Computed values

PET-OMAD-S+D3(BJ) (machine-learned potential) gives InSbSe2Te (R3m) an elastic constant C44 of 21.79 GPa and a Poisson's ratio (Hill average) of 0.323.